{"compound": "Sb2S2Te", "system": "sheet", "method": "PBEsol", "valence band maximum below the vacuum level [eV]": 5.76}